Simulation summary

1. isolated neutral Ru–Lu atom pair, lowest-lying state found, measured from the free-atom dissociation limit: scalar-relativistic PBE0 (remark: not checked against measurements) V(r = 0.8 Å) 595.8 eV, V(r = 0.9 Å) 347.5 eV, V(r = 1 Å) 204.7 eV, V(r = 1.1 Å) 121.6 eV, V(r = 1.2 Å) 72.06 eV, V(r = 1.3 Å) 41.93 eV
2. α-cristobalite SiO2(101) with 4.9 single silanols per nm², reaction O-SiH2(NEt2)* + H → O-SiH2(NEtCHMe)* + H2 (hydrogen abstraction by a radical; following O-H* + SiH2(NEt2)2 → O-SiH2(NEt2)* + HNEt2; the grafted Si is bonded to one O of the surface), 1.63 nm² cell: HSE06-D3(BJ)//r2SCAN+rVV10 (remark: not checked against measurements; no other adsorption site was searched) adsorption energy prior to reaction (negative values indicate binding) 0.05 eV
3. abstraction reaction RuCl₂(CO)₃ + H → RuCl(CO)₃ + HCl in the gas phase: r2SCAN-D4//ωB97X-D3(BJ) (remark: the same calculation in ωB97M-V missed its lab check on activation energies) Δ‡H at 298 K (doublet PES, referenced to separated reactants) -96.5 kJ/mol
4. ZrSiO₄ in the amorphous state, one He atom, passing through a ring of 3 Zr, 2 Si and 5 O at one periodic cell's bottleneck, centred 1.99 Å from the nearest atom of the undisturbed structure, closest contact 2.15 Å between He of the gas and O of the glass: r2SCAN+rVV10 (remark: this method missed its lab check on average over such films; a learned potential made the glass) permeation barrier (highest point on the lowest-barrier path through the glass, relative to the free gas) 0.64 eV, migration energy Em (deepest site to the peak of the lowest-barrier path across the glass) 0.68 eV, ΔE_ZPE for the barrier to permeation 0.06 eV
5. one added water molecule (whole or as two hydroxyls) in amorphous In-Ga-Zn oxide (In:Ga:Zn = 2:1:2), at a site beside a void where it rests at charge 0 as two hydroxyls, with O bonded to In at 2.19 Å, Zn at 2.24 Å, In at 2.28 Å, and O bonded to Zn at 2.07 Å, Zn at 2.15 Å, In at 2.23 Å, Fermi level at the conduction band minimum, against water vapour: HSE06 (relaxed in HSE06) (remark: a learned potential made the glass; not checked against measurements, and a related check on crystals missed; without dispersion; one site in one model) E_form, charge state 0 -0.57 eV
6. Si (silicon) (Fd3̄m), ordered Be-for-Si substitution (1 per 16 Si sites), neutral Si₁₅Be supercell, space group F4̄3m, uniaxial tension along [111], all other stress components relaxed: r²SCAN lateral strain ε_lat parallel to [11̄0] at 15% axial extension -2.6 %, lateral strain ε_lat parallel to [11̄0] at 17.5% axial extension -2.8 %, lateral strain ε_lat parallel to [11̄0] at 20% axial extension -2.9 %, lateral strain ε_lat parallel to [11̄0] at 22.5% axial extension -3.1 %, lateral strain ε_lat parallel to [11̄0] at 25% axial extension -3.2 %
7. amorphous InZnO_x (In/Zn = 1/3), Zn atom (bonded to 4 O; to 3 O without the defect; 3.89 Å from the defect) at an O vacancy holding two H (charge +2; as one H on metal and a hydroxyl; the missing O was bonded to 2 In and 2 Zn; nearest metals Zn at 1.8 Å, Zn at 2.3 Å, In at 2.5 Å, In at 2.6 Å and Zn at 2.8 Å): LAK on r2SCAN geometries (remark: such values missed their lab check; a learned potential made the glass) nuclear quadrupole coupling constant C_Q of ⁶⁷Zn 47.6 MHz
8. GaN (P63mc), wurtzite structure, in shear on (11-20) along [0001], other stresses relaxed: r²SCAN τ_true at shear strain γ = 21% 19.5 GPa, τ_true at shear strain γ = 24.5% 22.3 GPa, τ_true at shear strain γ = 28% 24.9 GPa, τ_true at shear strain γ = 31.5% 27.1 GPa
9. C (Fd-3m), Au migration by the interstitial mechanism, path: the lowest for long-range travel, charge +1: GGA-PBEsol (remark: the same calculation in r2SCAN missed its lab check) lowest principal value of the elastic dipole difference, saddle point minus orientation-averaged ground state (positive = expansive) -27.8 eV, second-largest eigenvalue of the migration dipole tensor P_sad − ⟨Pgs⟩, ground state averaged over its orientations, positive sign for dilation 10.9 eV, highest principal value of the activation elastic dipole tensor (saddle point minus orientation-averaged ground state, positive for expansion) 22.5 eV
10. pristine amorphous HfO₂ surface, reaction Hf* + 2 AlCl3(g) → [2 Al in Hf's place, with 2 Cl adsorbed]* + HfCl4(g) at a top Hf atom (originally bonded to 5 O), 1.19 nm^2 surface supercell: RPBE//r2SCAN+rVV10 (remark: not checked against measurements; one patch of a glass that a learned potential made; the new atom lies far from the old one's site) conversion energy ΔE_conv -2.52 eV
11. an isolated pair of neutral Si and Ru atoms, lowest electronic state found, relative to the separate atoms: scalar-relativistic r2SCAN (remark: not checked against measurements) V(r = 1.8 Å) -2.746 eV, V(r = 2 Å) -3.960 eV
12. La3Pd5Si (Imma), r2SCAN structure, axes a < c < b: HSE06 + Boltzmann transport with a constant mean free path (remark: not checked against measurements) orbital MR (B ⊥ I, Bλ = 100 T nm, three-axis average) 3.0 %, orbital MR (B ⊥ I, Bλ = 1000 T nm, three-axis average) 74 %, relative resistivity change from orbital motion in a longitudinal magnetic field, averaged over three axes at Bℓ = 100 T nm 1.6 %, relative resistivity change from orbital motion in a longitudinal magnetic field, averaged over three axes at Bℓ = 1000 T nm 31 %